Computed values

## trigonal LiGeBiSe₃ (P3m1)
GGA-PBEsol results
remark: doubtful
one-third of the trace of the high-frequency dielectric tensor: 17.52
zero-frequency electronic refractive index (directional average): 4.186

## tetragonal Cu₂AlBO₄ (I-4)
AK13 results
remark: doubtful
one-third of the trace of the high-frequency dielectric tensor: 4.065
zero-frequency electronic refractive index (directional average): 2.016

## tetragonal NaBiS₂ (I4₁/amd)
GGA-PBEsol results
remark: doubtful
one-third of the trace of the high-frequency dielectric tensor: 15.03
zero-frequency electronic refractive index (directional average): 3.876

## tetragonal RbMg₄As₃ (P4/mmm)
GGA-PBEsol results
remark: doubtful
one-third of the trace of the high-frequency dielectric tensor: 7.722
zero-frequency electronic refractive index (directional average): 2.779

## hexagonal CdS (P6₃mc), started as P63mc
GGA-PBEsol results
remark: doubtful
one-third of the trace of the high-frequency dielectric tensor: 6.376
zero-frequency electronic refractive index (directional average): 2.525
experiment: CdS (greenockite, P63mc): refractive index = 2.506 (at 589 nm, anisotropic crystal); CdS (wurtzite, P63mc): electronic permittivity = 5.2 (averaged)

## Zr2N2O (Cmc21), on the lattice of Ti2N2O
GGA-PBEsol results
remark: doubtful
one-third of the trace of the high-frequency dielectric tensor: 8.423
zero-frequency electronic refractive index (directional average): 2.902

## monoclinic Sc₂Ge₂S₇ (C2/m)
HLE16 results
remark: doubtful
one-third of the trace of the high-frequency dielectric tensor: 7.737
zero-frequency electronic refractive index (directional average): 2.782

## orthorhombic ordered Cs₂AuP₀.₅As₀.₅ (Amm2)
GGA-PBEsol results
remark: doubtful
one-third of the trace of the high-frequency dielectric tensor: 7.544
zero-frequency electronic refractive index (directional average): 2.747

## monoclinic Na₂SiS₃ (C2/m)
GGA-PBEsol results
one-third of the trace of the high-frequency dielectric tensor: 4.064
zero-frequency electronic refractive index (directional average): 2.016

## monoclinic Ga₆PAs₅ (C2)
GGA-PBEsol results
remark: doubtful
one-third of the trace of the high-frequency dielectric tensor: 13.37
zero-frequency electronic refractive index (directional average): 3.656

## hexagonal RbCoO₂ (P6₃/mmc)
GGA-PBEsol results
remark: doubtful
one-third of the trace of the high-frequency dielectric tensor: 8.909
zero-frequency electronic refractive index (directional average): 2.985

## orthorhombic ordered Na₂CuP₀.₅Sb₀.₅ (Amm2)
GGA-PBEsol results
remark: doubtful
one-third of the trace of the high-frequency dielectric tensor: 11.57
zero-frequency electronic refractive index (directional average): 3.402

## tetragonal Ba₂ZrO₂Se₂ (I4/mmm)
GGA-PBEsol results
one-third of the trace of the high-frequency dielectric tensor: 6.645
zero-frequency electronic refractive index (directional average): 2.578

## ThRhP (F-43m)
GGA-PBEsol results
remark: doubtful
one-third of the trace of the high-frequency dielectric tensor: 20.05
zero-frequency electronic refractive index (directional average): 4.477

## rock-salt NaCl (Fm-3m)
GGA-PBEsol results
one-third of the trace of the high-frequency dielectric tensor: 2.568
zero-frequency electronic refractive index (directional average): 1.603
Δn (ne − no): 0.000
experiment: electronic permittivity = 2.25 (cubic), refractive index = 1.54 (rock salt, at 2000 nm)

## monoclinic MgCu₂SiSSe₃ (Cm)
GGA-PBEsol results
remark: doubtful
one-third of the trace of the high-frequency dielectric tensor: 8.173
zero-frequency electronic refractive index (directional average): 2.859